Calculated properties

Within LAK with a full core hole on r2SCAN geometries, an O atom (neighbours Ga at 1.86 Å (which has 4 O), Ga at 1.87 Å (5 O), Ga at 1.91 Å (4 O); 3.06 Å from the defect) at an O vacancy (charge +2; the missing O was bonded to 2 Ga; nearest metals Ga at 1.9 Å, Ga at 2.7 Å, Ga at 2.8 Å, In at 2.8 Å and Ga at 3.1 Å) in a-InGaO (In:Ga = 1:2) (broadening width 1 eV, energies corrected to reproduce the experimental peak in ZnO) (remark: such values missed their lab check; a learned potential made the glass) is found to have an oxygen K-edge photoabsorption onset (defined by σ reaching 0.25 Mb) of 533.20 eV, an absorption-weighted mean photon energy ⟨E⟩ at the O K edge from 528 to 548 eV of 539.04 eV, an oxygen K-edge absorption peak energy (1st of 2 peaks) of 534.9 eV and an O K-edge XAS peak position (peak 2 of 2) of 538.6 eV.

Within LAK with a full core hole on r2SCAN geometries, an O atom (neighbours In at 2.08 Å (which has 6 O), In at 2.10 Å (5 O), In at 2.14 Å (5 O); 2.88 Å from the defect) at an O vacancy (charge 0; the missing O was bonded to 3 In; nearest metals In at 1.6 Å, In at 2.0 Å, In at 2.3 Å, In at 3.6 Å and In at 3.6 Å) in a-InZnO (In:Zn = 2:1) (broadening width 1 eV, energies corrected to reproduce the experimental peak in ZnO) (remark: such values missed their lab check; a learned potential made the glass; it may ionize in a larger cell) is found to have an oxygen K-edge photoabsorption onset (defined by σ reaching 0.25 Mb) of 530.83 eV, an absorption-weighted mean photon energy ⟨E⟩ at the O K edge from 528 to 548 eV of 538.12 eV, an oxygen K-edge absorption peak energy (1st of 3 peaks) of 532.3 eV, an O K-edge XAS peak position (peak 2 of 3) of 536.1 eV and an oxygen K-edge NEXAFS peak position (3rd peak out of 3) of 539.1 eV.

An O atom (neighbours Ga at 1.88 Å (which has 4 O), Zn at 2.06 Å (4 O), In at 2.15 Å (6 O), In at 2.44 Å (6 O)) in amorphous indium gallium zinc oxide with an atomic ratio of In:Ga:Zn = 1:1:2 (sample 5, generated by quenching, no defect introduced, smeared by 1 eV, energy axis anchored to the peak position measured for ZnO) was studied in LAK with a full core hole on r2SCAN geometries (remark: such values missed their lab check; a learned potential made the glass), where its oxygen K-edge photoabsorption onset (defined by σ reaching 0.25 Mb) equals 532.18 eV, its absorption-weighted mean photon energy ⟨E⟩ at the O K edge from 528 to 548 eV equals 538.16 eV, its oxygen K-edge absorption peak energy (1st of 2 peaks) equals 534.1 eV and its O K-edge XAS peak position (peak 2 of 2) equals 537.0 eV.

An O atom (neighbours Ga at 1.85 Å (which has 4 O), Zn at 2.04 Å (4 O), In at 2.11 Å (5 O), Zn at 2.26 Å (4 O); 3.52 Å from the defect) at an O vacancy (charge +2; the missing O was bonded to 1 In, 1 Ga and 1 Zn; nearest metals Ga at 1.8 Å, Zn at 2.1 Å, In at 2.4 Å, Zn at 3.3 Å and In at 3.4 Å) in amorphous In-Ga-Zn oxide (In:Ga:Zn = 5:1:3) (1 eV broadening, energy scale calibrated to ZnO's measured peak) was studied in LAK with a full core hole on r2SCAN geometries (remark: such values missed their lab check; a learned potential made the glass), where its oxygen K-edge photoabsorption onset (defined by σ reaching 0.25 Mb) equals 532.16 eV, its absorption-weighted mean photon energy ⟨E⟩ at the O K edge from 528 to 548 eV equals 538.37 eV, its oxygen K-edge absorption peak energy (1st of 2 peaks) equals 536.5 eV and its O K-edge XAS peak position (peak 2 of 2) equals 542.2 eV.

An O atom (neighbours Ga at 1.88 Å (which has 4 O), Ga at 1.88 Å (4 O), Ga at 1.89 Å (5 O)) in amorphous indium gallium zinc oxide with an atomic ratio of In:Ga:Zn = 2:3:1 (sample 3, generated by quenching, no defect introduced, smeared by 1 eV, energy axis anchored to the peak position measured for ZnO) was studied in r2SCAN with a full core hole (remark: such values missed their lab check; a learned potential made the glass), where its oxygen K-edge photoabsorption onset (defined by σ reaching 0.25 Mb) equals 532.79 eV, its absorption-weighted mean photon energy ⟨E⟩ at the O K edge from 528 to 548 eV equals 538.86 eV, its oxygen K-edge absorption peak energy (1st of 2 peaks) equals 535.1 eV and its O K-edge XAS peak position (peak 2 of 2) equals 537.2 eV.

Within LAK with a full core hole on r2SCAN geometries, an O atom (neighbours Zn at 1.92 Å (which has 4 O), In at 2.10 Å (6 O), In at 2.15 Å (6 O), In at 2.25 Å (6 O)) in amorphous indium gallium zinc oxide with an atomic ratio of In:Ga:Zn = 2:1:3 (1 eV broadening applied, energies calibrated with the experimental ZnO peak, for defect-free quenched realization 1 after reorganising to a lower-energy structure) (remark: such values missed their lab check; a learned potential made the glass) is found to have an oxygen K-edge photoabsorption onset (defined by σ reaching 0.25 Mb) of 531.90 eV, an absorption-weighted mean photon energy ⟨E⟩ at the O K edge from 528 to 548 eV of 538.77 eV, an oxygen K-edge absorption peak energy (1st of 2 peaks) of 533.8 eV and an O K-edge XAS peak position (peak 2 of 2) of 541.8 eV.

Within r2SCAN with half a core hole, an O atom (neighbours In at 2.11 Å (which has 6 O), In at 2.11 Å (5 O), In at 2.22 Å (5 O), In at 2.46 Å (6 O)) in a-InZnO (In:Zn = 5:1) (sample 4, generated by quenching, no defect introduced, smeared by 1 eV, energy axis anchored to the peak position measured for ZnO) (remark: such values missed their lab check; a learned potential made the glass) is found to have an oxygen K-edge photoabsorption onset (defined by σ reaching 0.25 Mb) of 531.14 eV, an absorption-weighted mean photon energy ⟨E⟩ at the O K edge from 528 to 548 eV of 538.07 eV, an oxygen K-edge absorption peak energy (1st of 3 peaks) of 532.9 eV, an O K-edge XAS peak position (peak 2 of 3) of 540.0 eV and an oxygen K-edge NEXAFS peak position (3rd peak out of 3) of 545.3 eV.

Within r2SCAN with a full core hole, an O atom (neighbours Zn at 1.92 Å (which has 4 O), Zn at 1.97 Å (4 O), Ga at 1.99 Å (5 O), Zn at 2.08 Å (4 O)) in amorphous Ga-Zn oxide (Ga:Zn = 1:5) (defect-free, quenched sample 1, 1 eV broadening, energy scale calibrated to ZnO's measured peak) (remark: such values missed their lab check; a learned potential made the glass) is found to have an oxygen K-edge photoabsorption onset (defined by σ reaching 0.25 Mb) of 532.35 eV, an absorption-weighted mean photon energy ⟨E⟩ at the O K edge from 528 to 548 eV of 538.82 eV, an oxygen K-edge absorption peak energy (1st of 4 peaks) of 534.1 eV, an O K-edge XAS peak position (peak 2 of 4) of 535.8 eV, an oxygen K-edge NEXAFS peak position (3rd peak out of 4) of 540.5 eV and a position of the 4th of 4 absorption peaks at the O K edge of 546.7 eV.

An O atom (of a hydroxyl; neighbours Zn at 1.91 Å (which has 4 O), Zn at 1.99 Å (4 O), Ga at 2.35 Å (5 O); H at 0.993 Å; 0.99 Å from the defect) at interstitial H (charge +1; as a hydroxyl; nearest metals Zn at 2.2 Å, Zn at 2.5 Å, Ga at 2.7 Å, Zn at 2.7 Å and Ga at 2.8 Å) in a-GaZnO (Ga:Zn = 1:1) (broadening width 1 eV, energies corrected to reproduce the experimental peak in ZnO) was studied in r2SCAN with half a core hole (remark: such values missed their lab check; a learned potential made the glass; includes a lasting rearrangement of the glass), where its oxygen K-edge photoabsorption onset (defined by σ reaching 0.25 Mb) equals 533.49 eV, its absorption-weighted mean photon energy ⟨E⟩ at the O K edge from 528 to 548 eV equals 540.36 eV and its X-ray energy at which the O K-edge absorption has its only peak equals 541.3 eV.

Within r2SCAN with a full core hole, an O atom (neighbours Ga at 1.88 Å (which has 4 O), In at 2.27 Å (5 O), In at 2.28 Å (6 O), In at 2.30 Å (6 O)) in a-InGaO (In:Ga = 2:1) (sample 5, generated by quenching, no defect introduced, smeared by 1 eV, energy axis anchored to the peak position measured for ZnO) (remark: such values missed their lab check; a learned potential made the glass) is found to have an oxygen K-edge photoabsorption onset (defined by σ reaching 0.25 Mb) of 532.19 eV, an absorption-weighted mean photon energy ⟨E⟩ at the O K edge from 528 to 548 eV of 538.17 eV, an oxygen K-edge absorption peak energy (1st of 2 peaks) of 533.9 eV and an O K-edge XAS peak position (peak 2 of 2) of 538.2 eV.

An O atom (neighbours Ga at 1.83 Å (which has 5 O), Ga at 1.99 Å (6 O), In at 2.14 Å (5 O), In at 2.36 Å (5 O); 2.85 Å from the defect) at an O vacancy (charge 0; the missing O was bonded to 4 In; nearest metals In at 1.7 Å, In at 2.3 Å, In at 2.6 Å, In at 2.7 Å and Ga at 2.9 Å) in amorphous In-Ga oxide (In:Ga = 3:1) (1 eV broadening, energy scale calibrated to ZnO's measured peak) was studied in r2SCAN with a full core hole (remark: such values missed their lab check; a learned potential made the glass; it may ionize in a larger cell), where its oxygen K-edge photoabsorption onset (defined by σ reaching 0.25 Mb) equals 532.19 eV, its absorption-weighted mean photon energy ⟨E⟩ at the O K edge from 528 to 548 eV equals 538.74 eV, its oxygen K-edge absorption peak energy (1st of 3 peaks) equals 534.8 eV, its O K-edge XAS peak position (peak 2 of 3) equals 537.3 eV and its oxygen K-edge NEXAFS peak position (3rd peak out of 3) equals 541.4 eV.

Within r2SCAN with a full core hole, an O atom (neighbours Zn at 1.96 Å (which has 4 O), Zn at 2.00 Å (4 O), Zn at 2.12 Å (5 O), In at 2.23 Å (6 O)) in a-InZnO (In:Zn = 1:2) (sample 4, generated by quenching, no defect introduced, smeared by 1 eV, energy axis anchored to the peak position measured for ZnO) (remark: such values missed their lab check; a learned potential made the glass) is found to have an oxygen K-edge photoabsorption onset (defined by σ reaching 0.25 Mb) of 532.04 eV, an absorption-weighted mean photon energy ⟨E⟩ at the O K edge from 528 to 548 eV of 538.24 eV, an oxygen K-edge absorption peak energy (1st of 2 peaks) of 533.9 eV and an O K-edge XAS peak position (peak 2 of 2) of 537.9 eV.

An O atom (neighbours Zn at 1.84 Å (which has 3 O), Zn at 1.98 Å (4 O), Zn at 2.00 Å (4 O), Zn at 2.02 Å (4 O); 3.3 Å from the defect) at an O vacancy (charge +2; the missing O was bonded to 4 Zn; nearest metals Zn at 2.4 Å, Zn at 2.5 Å, Zn at 2.7 Å, Zn at 2.8 Å and Zn at 3.2 Å) in a-GaZnO (Ga:Zn = 1:2) (broadening width 1 eV, energies corrected to reproduce the experimental peak in ZnO) was studied in LAK with a full core hole on r2SCAN geometries (remark: such values missed their lab check; a learned potential made the glass), where its oxygen K-edge photoabsorption onset (defined by σ reaching 0.25 Mb) equals 531.68 eV, its absorption-weighted mean photon energy ⟨E⟩ at the O K edge from 528 to 548 eV equals 538.78 eV, its oxygen K-edge absorption peak energy (1st of 2 peaks) equals 536.1 eV and its O K-edge XAS peak position (peak 2 of 2) equals 545.5 eV.

Within LAK with a full core hole on r2SCAN geometries, an O atom (neighbours In at 2.01 Å (which has 6 O), Ga at 2.02 Å (5 O), In at 2.26 Å (7 O), In at 2.29 Å (6 O)) in amorphous In-Ga oxide (In:Ga = 1:1) (defect-free, quenched sample 8, 1 eV broadening, energy scale calibrated to ZnO's measured peak) (remark: such values missed their lab check; a learned potential made the glass) is found to have an oxygen K-edge photoabsorption onset (defined by σ reaching 0.25 Mb) of 531.63 eV, an absorption-weighted mean photon energy ⟨E⟩ at the O K edge from 528 to 548 eV of 538.69 eV, an oxygen K-edge absorption peak energy (1st of 4 peaks) of 533.5 eV, an O K-edge XAS peak position (peak 2 of 4) of 536.1 eV, an oxygen K-edge NEXAFS peak position (3rd peak out of 4) of 539.3 eV and a position of the 4th of 4 absorption peaks at the O K edge of 541.6 eV.

An O atom (neighbours Ga at 1.81 Å (which has 4 O), Zn at 1.86 Å (4 O), Zn at 1.93 Å (4 O)) in amorphous indium gallium zinc oxide with an atomic ratio of In:Ga:Zn = 1:1:4 (sample 6, generated by quenching, no defect introduced, smeared by 1 eV, energy axis anchored to the peak position measured for ZnO) was studied in LAK with a full core hole on r2SCAN geometries (remark: such values missed their lab check; a learned potential made the glass), where its oxygen K-edge photoabsorption onset (defined by σ reaching 0.25 Mb) equals 532.35 eV, its absorption-weighted mean photon energy ⟨E⟩ at the O K edge from 528 to 548 eV equals 538.73 eV, its oxygen K-edge absorption peak energy (1st of 4 peaks) equals 534.1 eV, its O K-edge XAS peak position (peak 2 of 4) equals 536.7 eV, its oxygen K-edge NEXAFS peak position (3rd peak out of 4) equals 541.0 eV and its position of the 4th of 4 absorption peaks at the O K edge equals 542.7 eV.

Within r2SCAN with half a core hole, an O atom (neighbours Ga at 2.01 Å (which has 4 O), Zn at 2.05 Å (4 O), Zn at 2.06 Å (4 O), In at 2.23 Å (6 O); 2.28 Å from the defect) at an O vacancy (charge +2; the missing O was bonded to 2 Ga and 2 Zn; nearest metals Ga at 1.7 Å, Zn at 2.1 Å, Ga at 2.5 Å, Zn at 2.7 Å and Ga at 3.1 Å) in a-InGaZnO4 (low density, 4.75 g/cc) (broadening width 1 eV, energies corrected to reproduce the experimental peak in ZnO) (remark: such values missed their lab check; a learned potential made the glass; includes a lasting rearrangement of the glass) is found to have an oxygen K-edge photoabsorption onset (defined by σ reaching 0.25 Mb) of 531.77 eV, an absorption-weighted mean photon energy ⟨E⟩ at the O K edge from 528 to 548 eV of 538.30 eV, an oxygen K-edge absorption peak energy (1st of 2 peaks) of 533.3 eV and an O K-edge XAS peak position (peak 2 of 2) of 536.1 eV.

Within LAK with a full core hole on r2SCAN geometries, an O atom (neighbours Ga at 1.83 Å (which has 4 O), Zn at 2.05 Å (4 O), In at 2.10 Å (6 O), Ga at 2.25 Å (5 O)) in amorphous indium gallium zinc oxide with an atomic ratio of In:Ga:Zn = 2:1:1 (sample 6, generated by quenching, no defect introduced, smeared by 1 eV, energy axis anchored to the peak position measured for ZnO) (remark: such values missed their lab check; a learned potential made the glass) is found to have an oxygen K-edge photoabsorption onset (defined by σ reaching 0.25 Mb) of 532.23 eV, an absorption-weighted mean photon energy ⟨E⟩ at the O K edge from 528 to 548 eV of 538.50 eV, an oxygen K-edge absorption peak energy (1st of 2 peaks) of 534.9 eV and an O K-edge XAS peak position (peak 2 of 2) of 538.6 eV.

Within LAK with a full core hole on r2SCAN geometries, an O atom (neighbours Ga at 1.84 Å (which has 4 O), Zn at 2.03 Å (4 O), In at 2.07 Å (5 O)) in amorphous indium gallium zinc oxide with an atomic ratio of In:Ga:Zn = 1:4:1 (sample 6, generated by quenching, no defect introduced, smeared by 1 eV, energy axis anchored to the peak position measured for ZnO) (remark: such values missed their lab check; a learned potential made the glass) is found to have an oxygen K-edge photoabsorption onset (defined by σ reaching 0.25 Mb) of 531.68 eV, an absorption-weighted mean photon energy ⟨E⟩ at the O K edge from 528 to 548 eV of 538.38 eV, an oxygen K-edge absorption peak energy (1st of 3 peaks) of 533.0 eV, an O K-edge XAS peak position (peak 2 of 3) of 536.8 eV and an oxygen K-edge NEXAFS peak position (3rd peak out of 3) of 538.7 eV.

Within r2SCAN with half a core hole, an O atom (neighbours Ga at 1.88 Å (which has 4 O), Ga at 1.98 Å (4 O), Zn at 2.00 Å (4 O)) in amorphous Ga-Zn oxide (Ga:Zn = 5:1) (defect-free, quenched sample 8, 1 eV broadening, energy scale calibrated to ZnO's measured peak) (remark: such values missed their lab check; a learned potential made the glass) is found to have an oxygen K-edge photoabsorption onset (defined by σ reaching 0.25 Mb) of 532.43 eV, an absorption-weighted mean photon energy ⟨E⟩ at the O K edge from 528 to 548 eV of 538.93 eV, an oxygen K-edge absorption peak energy (1st of 3 peaks) of 534.9 eV, an O K-edge XAS peak position (peak 2 of 3) of 538.7 eV and an oxygen K-edge NEXAFS peak position (3rd peak out of 3) of 543.5 eV.

Within r2SCAN with a full core hole, an O atom (neighbours Zn at 2.03 Å (which has 4 O), Zn at 2.03 Å (4 O), In at 2.16 Å (6 O), In at 2.16 Å (5 O)) in amorphous indium gallium zinc oxide with an atomic ratio of In:Ga:Zn = 1:3:6 (sample 6, generated by quenching, no defect introduced, smeared by 1 eV, energy axis anchored to the peak position measured for ZnO) (remark: such values missed their lab check; a learned potential made the glass) is found to have an oxygen K-edge photoabsorption onset (defined by σ reaching 0.25 Mb) of 531.92 eV, an absorption-weighted mean photon energy ⟨E⟩ at the O K edge from 528 to 548 eV of 538.12 eV, an oxygen K-edge absorption peak energy (1st of 3 peaks) of 533.4 eV, an O K-edge XAS peak position (peak 2 of 3) of 537.5 eV and an oxygen K-edge NEXAFS peak position (3rd peak out of 3) of 544.6 eV.

Within LAK with a full core hole on r2SCAN geometries, an O atom (neighbours Ga at 1.85 Å (which has 4 O), Ga at 1.87 Å (4 O), Ga at 2.20 Å (5 O), Zn at 2.28 Å (6 O)) in a-GaZnO (Ga:Zn = 2:1) (sample 1, generated by quenching, no defect introduced, smeared by 1 eV, energy axis anchored to the peak position measured for ZnO) (remark: such values missed their lab check; a learned potential made the glass) is found to have an oxygen K-edge photoabsorption onset (defined by σ reaching 0.25 Mb) of 532.61 eV, an absorption-weighted mean photon energy ⟨E⟩ at the O K edge from 528 to 548 eV of 538.63 eV and a X-ray energy at which the O K-edge absorption has its only peak of 534.8 eV.

An O atom (neighbours Ga at 1.84 Å (which has 4 O), In at 2.11 Å (6 O), In at 2.14 Å (5 O); 2.73 Å from the defect) at an O vacancy (charge 0; the missing O was bonded to 1 In and 2 Ga; nearest metals In at 1.7 Å, Ga at 1.8 Å, Ga at 2.6 Å, Ga at 3.1 Å and In at 3.8 Å) in amorphous In-Ga-Zn oxide (In:Ga:Zn = 3:2:1) (1 eV broadening, energy scale calibrated to ZnO's measured peak) was studied in r2SCAN with half a core hole (remark: such values missed their lab check; a learned potential made the glass), where its oxygen K-edge photoabsorption onset (defined by σ reaching 0.25 Mb) equals 531.70 eV, its absorption-weighted mean photon energy ⟨E⟩ at the O K edge from 528 to 548 eV equals 538.67 eV, its oxygen K-edge absorption peak energy (1st of 4 peaks) equals 533.7 eV, its O K-edge XAS peak position (peak 2 of 4) equals 535.7 eV, its oxygen K-edge NEXAFS peak position (3rd peak out of 4) equals 540.9 eV and its position of the 4th of 4 absorption peaks at the O K edge equals 543.0 eV.

Within LAK with a full core hole on r2SCAN geometries, an O atom (neighbours Zn at 1.99 Å (which has 4 O), Zn at 2.00 Å (4 O), Zn at 2.06 Å (4 O), In at 2.20 Å (4 O); 2.74 Å from the defect) at an O vacancy (charge +2; the missing O was bonded to 1 In and 3 Zn; nearest metals Zn at 2.3 Å, Zn at 2.3 Å, Zn at 2.5 Å, In at 2.5 Å and Zn at 3.1 Å) in a-InZnO (In:Zn = 1:3) (broadening width 1 eV, energies corrected to reproduce the experimental peak in ZnO) (remark: such values missed their lab check; a learned potential made the glass; includes a lasting rearrangement of the glass) is found to have an oxygen K-edge photoabsorption onset (defined by σ reaching 0.25 Mb) of 531.44 eV, an absorption-weighted mean photon energy ⟨E⟩ at the O K edge from 528 to 548 eV of 538.38 eV, an oxygen K-edge absorption peak energy (1st of 3 peaks) of 533.0 eV, an O K-edge XAS peak position (peak 2 of 3) of 536.6 eV and an oxygen K-edge NEXAFS peak position (3rd peak out of 3) of 541.3 eV.

An O atom (neighbours In at 2.15 Å (which has 5 O), In at 2.23 Å (5 O), In at 2.29 Å (6 O), In at 2.33 Å (5 O)) in amorphous indium gallium zinc oxide with an atomic ratio of In:Ga:Zn = 10:1:1 (sample 6, generated by quenching, no defect introduced, smeared by 1 eV, energy axis anchored to the peak position measured for ZnO) was studied in r2SCAN with a full core hole (remark: such values missed their lab check; a learned potential made the glass), where its oxygen K-edge photoabsorption onset (defined by σ reaching 0.25 Mb) equals 531.20 eV, its absorption-weighted mean photon energy ⟨E⟩ at the O K edge from 528 to 548 eV equals 537.92 eV, its oxygen K-edge absorption peak energy (1st of 2 peaks) equals 532.7 eV and its O K-edge XAS peak position (peak 2 of 2) equals 537.7 eV.

An O atom (neighbours Zn at 1.89 Å (which has 4 O), Zn at 1.92 Å (4 O), Zn at 1.96 Å (4 O), Zn at 2.04 Å (5 O); 3.36 Å from the defect) at an O vacancy (charge +2; the missing O was bonded to 4 Zn; nearest metals Zn at 1.7 Å, Zn at 2.1 Å, Zn at 2.9 Å, Zn at 2.9 Å and Zn at 3.0 Å) in a-InZnO (In:Zn = 1:5) (broadening width 1 eV, energies corrected to reproduce the experimental peak in ZnO) was studied in r2SCAN with a full core hole (remark: such values missed their lab check; a learned potential made the glass), where its oxygen K-edge photoabsorption onset (defined by σ reaching 0.25 Mb) equals 532.29 eV, its absorption-weighted mean photon energy ⟨E⟩ at the O K edge from 528 to 548 eV equals 538.87 eV, its oxygen K-edge absorption peak energy (1st of 2 peaks) equals 536.4 eV and its O K-edge XAS peak position (peak 2 of 2) equals 543.2 eV.

An O atom (neighbours Zn at 2.06 Å (which has 4 O), In at 2.14 Å (6 O), In at 2.20 Å (5 O), In at 2.22 Å (5 O); 2.68 Å from the defect) at an O vacancy (charge +2; the missing O was bonded to 2 In and 2 Zn; nearest metals Zn at 2.2 Å, In at 2.5 Å, Zn at 2.6 Å, In at 2.7 Å and Zn at 3.6 Å) in amorphous indium gallium zinc oxide with an atomic ratio of In:Ga:Zn = 3:1:1 (broadening width 1 eV, energies corrected to reproduce the experimental peak in ZnO) was studied in LAK with a full core hole on r2SCAN geometries (remark: such values missed their lab check; a learned potential made the glass), where its oxygen K-edge photoabsorption onset (defined by σ reaching 0.25 Mb) equals 531.51 eV, its absorption-weighted mean photon energy ⟨E⟩ at the O K edge from 528 to 548 eV equals 537.91 eV, its oxygen K-edge absorption peak energy (1st of 3 peaks) equals 533.7 eV, its O K-edge XAS peak position (peak 2 of 3) equals 537.6 eV and its oxygen K-edge NEXAFS peak position (3rd peak out of 3) equals 539.1 eV.

Within r2SCAN with half a core hole, an O atom (neighbours Ga at 1.85 Å (which has 4 O), Zn at 1.92 Å (4 O), In at 2.06 Å (4 O); 3.03 Å from the defect) at an O vacancy (charge 0; the missing O was bonded to 1 In, 1 Ga and 1 Zn; nearest metals Ga at 1.7 Å, Zn at 1.7 Å, In at 2.9 Å, Ga at 3.1 Å and Ga at 3.2 Å) in amorphous indium gallium zinc oxide with an atomic ratio of In:Ga:Zn = 1:2:1 (broadening width 1 eV, energies corrected to reproduce the experimental peak in ZnO) (remark: such values missed their lab check; a learned potential made the glass; includes a lasting rearrangement of the glass) is found to have an oxygen K-edge photoabsorption onset (defined by σ reaching 0.25 Mb) of 531.59 eV, an absorption-weighted mean photon energy ⟨E⟩ at the O K edge from 528 to 548 eV of 538.77 eV, an oxygen K-edge absorption peak energy (1st of 3 peaks) of 534.4 eV, an O K-edge XAS peak position (peak 2 of 3) of 537.3 eV and an oxygen K-edge NEXAFS peak position (3rd peak out of 3) of 544.6 eV.

Within r2SCAN with half a core hole, an O atom (neighbours In at 2.08 Å (which has 6 O), In at 2.08 Å (6 O), In at 2.13 Å (5 O)) in amorphous indium gallium zinc oxide with an atomic ratio of In:Ga:Zn = 4:1:1 (sample 5, generated by quenching, no defect introduced, smeared by 1 eV, energy axis anchored to the peak position measured for ZnO) (remark: such values missed their lab check; a learned potential made the glass) is found to have an oxygen K-edge photoabsorption onset (defined by σ reaching 0.25 Mb) of 531.40 eV, an absorption-weighted mean photon energy ⟨E⟩ at the O K edge from 528 to 548 eV of 538.09 eV, an oxygen K-edge absorption peak energy (1st of 2 peaks) of 533.3 eV and an O K-edge XAS peak position (peak 2 of 2) of 538.6 eV.

Within LAK with a full core hole on r2SCAN geometries, an O atom (neighbours Ga at 1.85 Å (which has 4 O), Zn at 2.06 Å (4 O), In at 2.08 Å (5 O)) in amorphous indium gallium zinc oxide with an atomic ratio of In:Ga:Zn = 3:1:2 (sample 6, generated by quenching, no defect introduced, smeared by 1 eV, energy axis anchored to the peak position measured for ZnO) (remark: such values missed their lab check; a learned potential made the glass) is found to have an oxygen K-edge photoabsorption onset (defined by σ reaching 0.25 Mb) of 531.67 eV, an absorption-weighted mean photon energy ⟨E⟩ at the O K edge from 528 to 548 eV of 538.33 eV, an oxygen K-edge absorption peak energy (1st of 2 peaks) of 534.3 eV and an O K-edge XAS peak position (peak 2 of 2) of 546.8 eV.